Simulation summary

crystal; symmetry; system; functional; vacuum work function [eV]
SnCu2Ag; Pmmn; (100) facet, 4.4 Å thick film; PBEsol; 4.60
zirconium ditelluride; P-3m1; two-dimensional (2D) nanosheet, 1L; LDA; 5.12
RhIrO4; Cmmm; (010) surface, 6.4 Å film; PBE; 6.19
TiGeSi; Fdd2; (010) facet, 6.5 Å thick film; RPBE; 3.62